Simulation summary

We ran PET-MAD-S 1.6 (machine-learned potential) on MgPb3S4 (R-3m) and found that its min. optical phonon freq. at Γ (imag. as negative) is 37.61 cm^-1.